DFT results

compound	symmetry	system	functional	remark	result
rutile tin dioxide	-	sodium incorporated on the tin sublattice (NaSn), 25% Na doping	PBEsol+SOC	doubtful	net spin moment of the cell 0.001 μB; largest spin moment on one atom 0.000 μB
BaPtTeO6	P312	(11-20) surface, 5.3 Å film	PBEsol	doubtful: the cells may differ in a second way, such as a distortion that only some of them made, so their differences needn't come from the stated change	surface energy 1.15 J/m²
Ca$_6$Sn$_2$O	Fm$\bar{3}$m, cubic	(111)-oriented surface, 22.5 Å slab	r2SCAN	-	work function 3.30 eV
zircon-type bismuth vanadate	-	erbium incorporated on the bismuth sublattice (Er$_\text{Bi}$), site fraction 1/6	r2SCAN	-	net spin moment of the cell 3 μB; largest spin moment on one atom 2.898 μB
MgGaNO	Pca21	-	HSE06	-	volume 11.7 Å³ per atom
PtV$_2$Te$_6$	-	arsenic incorporated on the tellurium sublattice (As$_\text{Te}$) (next to 1 Pt and 2 V) in a sheet, site fraction 1/18	PBEsol	-	work function 4.79 eV
SiO$_2$ (silica)	C2/m, monoclinic	lithium incorporated on the silicon sublattice (LiSi) (site 1 of 2), site fraction 1/12	TM	-	net spin moment of the cell 1 μB; largest spin moment on one atom 0.342 μB
TaMn$_3$Ni$_{12}$	P4/mmm, tetragonal	iron incorporated on the nickel sublattice (FeNi) (site 3 of 5), 4.17% Fe doping	PBEsol	-	lattice constant a 3.549 Å; lattice constant c 14.10 Å; mean distance from the doped site to its 12 nearest neighbours 2.500 Å; change in volume per atom 0.131 %
Ti4RhAg	-	(110) film, about 8 Å thick, with Cu for the outermost Rh	PBEsol	-	work function 4.01 eV
Ca$_2$Cu$_2$Ga	Immm, orthorhombic	(100)-oriented surface, 8.5 Å slab	r2SCAN	-	surface energy 0.94 J/m²
SrZrGeO$_5$	C2/c, monoclinic	bismuth incorporated on the zirconium sublattice (BiZr), site fraction 1/4	r2SCAN	-	lattice constant a 7.006 Å; lattice constant b 9.438 Å; lattice constant c 7.569 Å; mean distance from the doped site to its 6 nearest neighbours 2.229 Å; change in volume per atom 1.702 %
HfCu$_2$Si$_2$	I4/mmm, tetragonal	-	HSE12s	-	density of states within about 0.4 eV of the Fermi level 0.224 states/eV per atom
CaNi$_2$Ga$_2$	I4/mmm, tetragonal	(100)-oriented surface, 4.1 Å slab	r2SCAN	-	mean distance to the nearest neighbour 2.480 Å; distance between the film's outermost nuclei 2.756 Å; shortest distance between two atoms 2.358 Å
CoNi2B	Cmcm	(110) surface, 7.8 Å film	PBEsol	-	net magnetic moment 0.38 μB per atom
Pd$_3$B	P6$_3$22, hexagonal	-	PBEsol	-	formation energy -0.26 eV per atom
Mg$_5$Rh$_2$Pt	Pbam, orthorhombic	cobalt incorporated on the platinum sublattice (CoPt), site fraction 1/4	HSE06	-	density of states within about 0.4 eV of the Fermi level 0.279 states/eV per atom
Cd$_4$MgS$_3$TeSe	Cm, monoclinic	-	r2SCAN	-	mean electron effective mass 0.15 electron masses
hexagonal germanium dioxide	-	cadmium incorporated on the germanium sublattice (CdGe), site fraction 1/9	LAK	doubtful: it includes the strain energy of another functional's geometry	substitution energy 6.30 eV
RhPdBi$_4$	P4/mmm, tetragonal	(101)-oriented surface, 11.6 Å slab	HSE06	-	work function 4.20 eV
zinc-blende HgSe	F-43m	Mn substituting for Hg, 1 in 16	MACE-MPA-0 (machine-learned potential)	-	substitution energy -0.51 eV
MgLuScB$_6$	P$\bar{6}$m2, hexagonal	-	TM	-	formation energy -0.59 eV per atom
La2Cu4AlSn3	P-4m2	-	HSE06	-	density of states within about 0.4 eV of the Fermi level 0.321 states/eV per atom
Nb$_2$WMo$_3$	Cmmm, orthorhombic	-	PBEsol	-	formation energy -0.11 eV per atom
TlCrVI6	P312	(11-20) surface, 7.1 Å film	TASK	-	net magnetic moment 0.67 μB per atom
PdSe2	Pa-3	-	r2SCAN	-	density of states within about 0.4 eV of the Fermi level 0.553 states/eV per atom
Fr$_2$PdF$_4$	P4/mmm, tetragonal	-	RS-DDH	-	computed widest gap near the Fermi level 6.722 eV; computed gap between filled and empty levels 6.722 eV
La$_2$Pt$_4$Al$_3$Si	P$\bar{4}$m2, tetragonal	neutral lanthanum vacancy (VLa), supercell size: 30 atoms, reference: pure elements	PET-OMAD-S (machine-learned potential)	-	formation energy 3.81 eV
PtAu	P4/nmm, tetragonal	-	MS-PBEl	-	density of states within about 0.4 eV of the Fermi level 0.879 states/eV per atom
Hf3ZrN4	R3m	neutral N vacancy (site 3 of 4), 32-atom cell	PBEsol	-	density of states within about 0.4 eV of the Fermi level 0.369 states/eV per atom
In$_3$Ga$_2$P$_2$Sb$_3$	R3m, rhombohedral	(11$\bar{2}$0)-oriented surface, 4.3 Å slab	LDA	-	electron affinity 3.79 eV
SrMn$_2$Sb$_2$	P$\bar{3}$m1, trigonal	sulfur incorporated on the antimony sublattice (SSb), site fraction 1/12	MACE-MPA-0 (machine-learned potential)	-	substitution energy -1.23 eV
Y$_3$NiAlS$_7$	P6$_3$, hexagonal	chlorine incorporated on the sulfur sublattice (ClS) (site 3 of 3), site fraction 1/14	PBEsol	doubtful: two programs disagree under PBEsol	computed widest gap near the Fermi level 0.673 eV; computed gap between filled and empty levels 0.218 eV